Calculated properties

zinc-blende GaP (F-43m), Cl on P's site by r2SCAN with HSE06 band edges (remark: a charge may not be stable) → lowest stable charge -2 e
hexagonal MoTe2, phosphorus atom occupying a molybdenum lattice site by HSE06 (remark: a charge may not be stable; this method missed its lab check) → lowest stable charge -2 e
ordered Sc0.125Al0.875N (No. 8), interstitial chlorine atom, an ordered alloy by DD-RSH-CAM (remark: a lower state may be missing; this method missed its lab check) → lowest stable charge -1 e
α-GeTe (No. 160), interstitial nitrogen atom by r2SCAN+rVV10 with HSE06 band edges (remark: a charge may not be stable; a lower state may be missing; a further charge may be stable; this method missed its lab check) → lowest stable charge -3 e
Al7BN8 (No. 8), molybdenum atom occupying an aluminum lattice site, an ordered alloy, on the 4b site with 4 N neighbours at a mean 1.90 Å by DD-RSH-CAM (remark: a charge may not be stable; a further charge may be stable; the carriers may be the host's own) → lowest stable charge -3 e
YAl3N4 (No. 8), ruthenium atom occupying an yttrium lattice site, an ordered alloy by HSE06 (remark: a charge may not be stable) → lowest stable charge -2 e
2H-MoS2, interstitial ruthenium atom by r2SCAN+rVV10 with HSE06 band edges (remark: a lower state may be missing; a charge may not be stable; a further charge may be stable) → lowest stable charge -2 e
CaF2 (No. 225), phosphorus atom occupying a fluorine lattice site by HSE06 → lowest stable charge -2 e
2H-WSe2, lanthanum atom occupying a tungsten lattice site by HSE06 (remark: a charge may not be stable; not checked against measurements) → lowest stable charge -3 e
2H-WS2 (P63/mmc), Cl on S's site by r2SCAN+rVV10 with HSE06 band edges (remark: a charge may not be stable; this method missed its lab check) → lowest stable charge -1 e
rhombohedral YOF, interstitial nitrogen atom by DD-RSH-CAM (remark: a lower state may be missing; the guest may have taken a host atom's site; a further charge may be stable; this method missed its lab check) → lowest stable charge -3 e
h-BN (No. 194), interstitial iron atom by r2SCAN+rVV10 with HSE06 band edges (remark: a lower state may be missing; a charge may not be stable) → lowest stable charge -1 e
hexagonal La2O3 (No. 164), interstitial nickel atom by r2SCAN with HSE06 band edges (remark: a lower state may be missing; a further charge may be stable) → lowest stable charge -2 e
cubic Y2O3 (Ia-3), H on O's site by DD-RSH-CAM (remark: the carriers may be the host's own; a charge may not be stable; a further charge may be stable; this method missed its lab check) → lowest stable charge -1 e
C (Fd-3m), interstitial Cr by r2SCAN with HSE06 band edges (remark: a lower state may be missing; a charge may not be stable) → lowest stable charge -2 e
GeAsSe (No. 52), boron atom occupying a selenium lattice site by HSE06 (remark: a charge may not be stable; a further charge may be stable) → lowest stable charge -3 e
MgO, rhenium atom occupying a magnesium lattice site by HSE06 → lowest stable charge -1 e
InSb, tantalum atom occupying an indium lattice site by r2SCAN+rVV10 with HSE06 band edges (remark: this method missed its lab check) → lowest stable charge 0.00 e
FeSi-type RuSi (No. 198), bromine atom occupying a silicon lattice site by HSE06 (remark: a further charge may be stable; this method missed its lab check) → lowest stable charge 0.00 e
2H-MoSe2 (No. 194), interstitial arsenic atom by r2SCAN+rVV10 with HSE06 band edges (remark: a lower state may be missing; a further charge may be stable) → lowest stable charge -1 e
AlN, interstitial nickel atom by r2SCAN with HSE06 band edges (remark: a lower state may be missing; a charge may not be stable; a further charge may be stable) → lowest stable charge -2 e
AlSb (F-43m), interstitial Cu by DD-RSH-CAM (remark: a lower state may be missing; the guest may have taken a host atom's site; a further charge may be stable; this method missed its lab check) → lowest stable charge -1 e
ferroelectric orthorhombic HfO2, palladium atom occupying a hafnium lattice site by r2SCAN with HSE06 band edges → lowest stable charge -4 e
4H-SiC, interstitial titanium atom by DD-RSH-CAM (remark: a lower state may be missing; a charge may not be stable; this method missed its lab check) → lowest stable charge -1 e